According to TASK on r2SCAN+rVV10 geometries, Mo-site-doped 2H-MoSe2 (P63/mmc) with an atomic ratio Ta/(Mo + Ta) of 4.17% (6.7×10²⁰ cm⁻³) (bulk layered crystal, periodic array of neutral dopants, at the undoped r2SCAN+rVV10 lattice, no spin-orbit coupling) (remark: the same calculation in HSE06 missed its lab check) has a calculated change in E_g with doping (host-like valence edge to host-like conduction edge) of -0.040 eV. At the DFT (r2SCAN) level, carbon-doped GaAs (F-43m) with a dopant concentration of 8.1×10²⁰ atoms/cm³ (3.7% of the arsenic replaced) (periodic array of neutral dopants, at the undoped r2SCAN lattice, no spin-orbit coupling) (remark: the same calculation in HSE06 missed its lab check) shows a calculated change in E_g with doping (host-like valence edge to host-like conduction edge) of -0.231 eV.